Simulation summary

HfZrIn₆ (P4/nmm), periodic 2/2 multilayer | r²SCAN | electronic density of states near the Fermi level (within about 0.4 eV): 0.291 states/eV per atom
MgFePt₂ (Pmmm) | MS-PBEl | electronic density of states near the Fermi level (within about 0.4 eV): 0.467 states/eV per atom | DOS spin polarization near EF: -45.98 % | largest on-site spin moment: 3.259 Bohr magnetons
Co₂PtPdCuSi (Pmm2), periodic 1/1 multilayer | LDA | electronic density of states near the Fermi level (within about 0.4 eV): 1.023 states/eV per atom | DOS spin polarization near EF: -59.78 % | largest on-site spin moment: 1.181 Bohr magnetons
MnCu₄ZnInGa (P4mm), periodic 2/2 multilayer | HISS | electronic density of states near the Fermi level (within about 0.4 eV): 0.199 states/eV per atom | DOS spin polarization near EF: -5.71 % | largest on-site spin moment: 4.408 Bohr magnetons
LiMgYAg (Pmm2), periodic 4/4 multilayer | r²SCAN-L | electronic density of states near the Fermi level (within about 0.4 eV): 0.766 states/eV per atom
Ti₂PdIrSiGe (P2₁), periodic 2/2 multilayer | PBEsol | electronic density of states near the Fermi level (within about 0.4 eV): 0.609 states/eV per atom
Ga2AsSb (R-3m) | r²SCAN | electronic density of states near the Fermi level (within about 0.4 eV): 0.425 states/eV per atom
PdAu (Fd3̄m), periodic 2/2 multilayer | HSE06 | electronic density of states near the Fermi level (within about 0.4 eV): 0.337 states/eV per atom
Ta₂AsP (Imm2), periodic 3/3 multilayer | TASK | electronic density of states near the Fermi level (within about 0.4 eV): 0.157 states/eV per atom
MoCr5Al2 (P-4m2) | PBEsol | electronic density of states near the Fermi level (within about 0.4 eV): 0.654 states/eV per atom
Ca₂CuZn₄Ge₃ (P4̄m2) | MVS | electronic density of states near the Fermi level (within about 0.4 eV): 0.242 states/eV per atom
MoCoRhAl₃ (Pmma), periodic 2/2 multilayer | PBEsol (remark: doubtful: a reported test of magnetic order or of stability may not show what is said of it) | electronic density of states near the Fermi level (within about 0.4 eV): 0.562 states/eV per atom